r²SCAN predicts that Sc₃As₂Se [Immm] has a formation energy of -1.73 eV/atom.
r²SCAN predicts that YWN₃ [Ama2] has a formation energy of -1.19 eV/atom.
r²SCAN+rVV10 predicts that GeTaF₇ [P2₁] has a formation energy of -3.07 eV/atom.
r²SCAN+rVV10 gives VW2Se2S4 [P3m1] a formation energy of -0.87 eV/atom.